Simulation summary

- Li2PbHfF8 (space group I-4): HSE06 calculated band gap 7.31 eV
- cubic cesium silver bismuth chloride: HSE06 calculated band gap 2.76 eV [measured: band gap 2.77 eV (elpasolite (double perovskite), powder, indirect)]
- Fe2Li8Mn2O11 (space group P1): HSE06 calculated band gap 2.47 eV
- Tb2TeSe2 (space group Immm): r²SCAN+rVV10 (remark: 4f levels left out) calculated band gap 1.67 eV
- As4CdGe2Zn (space group I-4): GW (G0W0@r²SCAN) calculated band gap 0.63 eV
- FeMgY (space group C2/m): r2SCAN calculated band gap 0.00 eV
- AsO33Ta12 (space group C2): HSE06 calculated band gap 0.00 eV
- Al2Cu5Te7 (space group C2): r²SCAN+rVV10 calculated band gap 0.00 eV
- Al6Fe5Rh (space group Cmmm): r2SCAN calculated band gap 0.00 eV
- K3Pa2Se6Tl (space group C2/m): HSE06 calculated band gap 1.87 eV
- BiCdF6 (space group P-31c): HSE06 calculated band gap 0.93 eV
- BiBrCaO2 (space group P21/m): HSE06 calculated band gap 4.51 eV
- CaGa2Te4 (space group I422): HSE06 calculated band gap 0.75 eV
- Cd6Sb12Sr11 (space group C2/m): HSE06 calculated band gap 0.78 eV
- GaIn (space group P21/m): r2SCAN calculated band gap 0.00 eV
- pyrochlore Ir2La2O7: HSE06 calculated band gap 0.63 eV
- Ac2GeMgO6 (space group P4/mmm): HSE06 calculated band gap 5.13 eV
- Fe2NdSi2 (space group I4/mmm): r2SCAN (remark: 4f levels left out) calculated band gap 0.00 eV
- YAg3 (space group Pmmn): r2SCAN calculated band gap 0.00 eV
- AuSe3SnY (space group Pnma): r²SCAN+rVV10 calculated band gap 0.28 eV
- CaGa3LaO7 (space group Cmm2): HSE06 calculated band gap 5.02 eV
- CrInSe2 (space group R-3m): HSE06 calculated band gap 0.00 eV
- In2MgSn6 (space group C2/m): HSE06 calculated band gap 0.00 eV
- Se4SnZr (space group Imm2): HSE06 calculated band gap 0.89 eV
- La2Ni4PtAs3 (space group P-4m2): r2SCAN calculated band gap 0.00 eV
- BaO10P2V2 (space group P21/c): HSE06 calculated band gap 3.88 eV
- La3PSe2 (space group Immm): HSE06 calculated band gap 0.00 eV
- CuS4SnZr (space group Imma): HSE06 calculated band gap 0.00 eV
- CuGe2Mg3Y3 (space group P-62m): r2SCAN calculated band gap 0.00 eV
- FrH8N3 (space group C2221): r²SCAN+rVV10 calculated band gap 2.45 eV
- Ba2Ir3O8 (space group C2/m): HSE06 calculated band gap 1.39 eV
- CaLu2O4 (space group Cmcm): HSE06 calculated band gap 4.76 eV